Si, Ga(Si)–C(i) pair, charge 0, spin 1/2, about C2v symmetry, nucleus: Si with 1 Ga at 2.32 Å and 3 Si at 2.33 to 2.34 Å, 3.51 Å from the atom with the most spin, mean of 2 alike; DD-PBE0 on HSE06 geometries (remark: the isotropic part lacks core polarization); isotropic hyperfine constant a(²⁹Si): -40.0 MHz; axial component b of the ²⁹Si hyperfine tensor (A∥ = a + 2b): -4.78 MHz